We ran RPBE//r²SCAN+rVV10 on the reaction O-H* + Mn(MeCp)(CO)3 → O-Mn(CO)3* + MeCpH (first ligand exchange) on hydroxylated α-cristobalite SiO2(101) with 4.9 single silanols per nm² (1.63 nm² supercell) (remark: r2SCAN+rVV10 missed its lab check on barriers; a higher saddle may lie on the way) and found that its activation energy from the adsorbed state is 2.37 eV, its saddle-point energy relative to the separated reactants is 2.57 eV, its reverse barrier from the adsorbed products is 0.39 eV and its energetic span of the reaction path, desorption included (largest rise from any state to a later one) is 2.57 eV.